Computed values

Calculations on Al1 Bi3 O6 (space group #36) with DD-RSH-CAM yield a calculated electronic band gap from the dielectric-dependent range-separated hybrid DD-RSH-CAM of 4.61 eV.

With r2SCAN, we obtain for the (010) surface of Fe3Al3Sn2 (space group P-1) an electron work function of 4.33 eV.

With HSE06, we obtain for Ga1 Ge1 O3 (space group #162) a calculated minimum direct band gap of 4.03 eV and a bandgap calculated with spin–orbit coupling (SOC) of 3.93 eV.

With r2SCAN+rVV10, we obtain for As3 Ga5 Te3 (space group #8) a degree of elongation of the equilibrium particle shape of 1.04.

Calculations on Mg2 O3 Sc1 (space group #71) with r2SCAN (remark: with most of the surface rearranged) yield a degree of elongation of the equilibrium particle shape of 1.29, a Wulff shape flatness of 1.18, a fraction of the Wulff shape covered by the predominant {hkl} family of 36 %, an area-weighted mean surface energy from the Wulff construction of 0.401 J/m^2, a formation energy of a 5 nm nanoparticle of -2.837 eV/atom and a sphericity of the Wulff shape of 0.87.

Calculations on the (01-18) surface of C2 Ta1 V2 (space group #166) with LDA yield a γ_surf of 2.63 J/m^2.

With r2SCAN, we obtain for the (100) surface of Cs16SrHg7I8Br24 (space group Cm) a γ_surf of 0.10 J/m^2.

Calculations on Cu3 Ga8 Pd1 (space group #221) with MS2 yield a mean atomic volume of 16.0 Å³/atom.

Calculations on the (111) surface of B33 HfPt (space group #63) with r2SCAN yield an electron work function of 4.12 eV.

Calculations on Ir2 Ni1 (space group #139) with r2SCAN yield a shear modulus of 175 GPa and an elastic modulus of 443 GPa.

Calculations on the (001) surface of Nb4 O6 Sr1 (space group #123) with r2SCAN yield a non-dissociative CH4 adsorption energy with the r2SCAN functional of -0.19 eV.

Calculations on Fe1 O7 Sr3 Ti1 (space group #107) with r2SCAN+U (remark: the magnetic order is undecided) yield a total magnetic moment per atom of 0.33 μB per atom.

Calculations on GaCrTeO6 (space group P42nm) with r2SCAN+rVV10 yield a crystallographic density Dx of 6.18 g/cc, an energy above the lowest-energy combination of other phases of 1 meV atom⁻¹ and a cohesion energy of 4.78 eV/atom.

With r2SCAN, we obtain for rock-salt InAs a crystallographic density Dx of 6.86 g/cc, an energy above the lowest-energy combination of other phases of 241 meV atom⁻¹, a cohesion energy of 2.78 eV/atom and an electronic density of states at the Fermi level N(EF) of 0.58 per eV per atom. When InAs (F-43m) is measured, the density is 5.68 g/cm³ (300 K) and the cohesive energy is 3.1 eV per atom (298 K).

With r2SCAN+U, we obtain for Ga4 Ge2 Mn13 O28 Sb2 (space group #12) an incompressibility of 137 GPa.

Calculations on Pb3 Zr5 (space group #193) with r2SCAN yield an incompressibility of 105 GPa.

Calculations on MnNi15Zn4 (space group P4/mmm) (double counting: fixed, kelvin: 600) with r2SCAN+DMFT at 600 K with a fixed double counting yield a magnetic-ion contribution to the states at the poorer edge of the DMFT gap (0 if there is no gap or a wide band sets it) of 0.00 %.

With r2SCAN, we obtain for Co2 In4 Sc3 (space group #174) an incompressibility of 83 GPa.

Calculations on Fe7 Hf2 (space group #12) with r2SCAN yield a maximum magnetic moment on an individual atom of 2.71 Bohr magnetons, a volume magnetization μ0M of 1.48 T, a magnitude of the spin polarization at the Fermi level of 14 % and an energy of the lowest non-ferromagnetic order relative to the ferromagnetic state of 79 meV per magnetic atom.

Calculations on the (10-14) surface of Gd1 K1 S2 (space group #166) with r2SCAN yield an E_vac − E_VBM of 4.97 eV.

With r2SCAN, we obtain for Au2 Se2 Sr1 (space group #141) (remark: with spin-orbit coupling) an energy above the lowest-energy combination of other phases of 57 meV atom⁻¹.

Calculations on Ge1 O4 Si1 (space group #152) with r2SCAN yield a crystallographic density Dx of 3.49 g/cc, an energy above the lowest-energy combination of other phases of 41 meV atom⁻¹ and a cohesion energy of 5.70 eV/atom.

With r2SCAN+rVV10, we obtain for CrVO4-type InPO4 a formation energy of -2.30 eV/atom.

With r2SCAN, we obtain for the hydrogen interstitial in Pd6 Sb1 Sn1 (space group #123) a H–host binding energy for a single guest atom of -0.10 eV, a volume change on inserting one H atom of 1.6 Å³ and a M_tot(host cell + one H atom) − M_tot(host cell) of 0.00 Bohr magnetons.